gaseous AlBr2(NCMe) (name: (acetonitrile)dibromoaluminium) was studied in ωB97M-V//ωB97X-D3(BJ) (remark: not checked against measurements), where its adiabatic ionization energy (AIE) equals 5.53 eV. Within ωB97M-V//ωB97X-D3(BJ), gaseous Ge(NHMe)3 (name: tris(methylamido)germanium) (remark: not checked against measurements) is found to have an adiabatic ionization energy (AIE) of 5.66 eV. Within ωB97M-V//ωB97X-D3(BJ), gaseous SiCl(AsH3) (name: (arsine)chlorosilicon) (remark: not checked against measurements) is found to have an adiabatic ionization energy (AIE) of 6.41 eV. gaseous CoCl2(C2H4) (name: dichloro(ethylene)cobalt) was studied in ωB97M-V//ωB97X-D3(BJ) (remark: not checked against measurements; a ground state's spin is unsure), where its adiabatic ionization energy (AIE) equals 9.56 eV. gaseous TiCl3(NSi2H6) (name: trichloro(disilylamido)titanium) was studied in r²SCAN-D4//ωB97X-D3(BJ) (remark: not checked against measurements; the ion is at best metastable), where its adiabatic ionization energy (AIE) equals 9.30 eV. gaseous NHCl2 (name: dichloroamine) was studied in ωB97M-V//ωB97X-D3(BJ) (remark: not checked against measurements), where its adiabatic ionization energy (AIE) equals 9.48 eV, its AEA (anion consists of loosely bound fragments) equals 2.26 eV and its anion vertical detachment energy (anion consists of loosely bound fragments) equals 4.32 eV. Within B2GP-PLYP-D3(BJ)//ωB97X-D3(BJ), gaseous HfCp2H2 (name: bis(cyclopentadienyl)dihydridohafnium) (remark: not checked against measurements) is found to have an IP_ad (cation rearranges during geometry optimization) of 6.84 eV, an adiabatic electron affinity of 0.20 eV and a first VDE of the corresponding monoanion of 0.29 eV. gaseous GaFBr2 (name: dibromofluorogallium) was studied in B2GP-PLYP-D3(BJ)//ωB97X-D3(BJ) (remark: not checked against measurements), where its adiabatic ionization energy (AIE) equals 10.82 eV, its vertical EA equals 0.65 eV, its adiabatic electron affinity equals 1.91 eV and its first VDE of the corresponding monoanion equals 3.14 eV.